Simulation summary

| Crystal | System | Method | Ionization energy [eV] |
|---|---|---|---|
| huntite-type YAB(01-12) surface | terminated by O over AlBO (out of YAlB2O2), O and O, from the bulk band edges | HSE06 | 8.58 |